diffusion of the interstitial H along the Σ3 (111)[1-10] symmetric tilt grain boundary in CsCl-type IrAl by DFT-PBEsol (remark: not checked against measurements) => segregation energy relative to the same defect in bulk IrAl (negative = favourable) -1.52 eV
diffusion of the Ir vacancy along the coincidence interface of IrAl(110) with Ta-terminated WC-type TaN(0001), matched at 9:16 surface cells, rotated by 5.9°, TaN strained by -0.4% and -4.2% by RPBE (remark: the same calculation in r2SCAN missed its lab check; an idealized interface) => segregation energy relative to the same defect in bulk IrAl (negative = favourable) 0.77 eV
diffusion of the Al vacancy along the metastable form of the coincidence interface of IrAl(110) with O-terminated α-quartz SiO2(0001), commensurate 10:6 interface supercell, rotated 0°, SiO2 strained 1.4%/-0.6% by DFT-PBEsol (remark: the same calculation in r2SCAN missed its lab check; an idealized interface; the clean interface may be only metastable) => segregation energy relative to the same defect in bulk IrAl (negative = favourable) 0.77 eV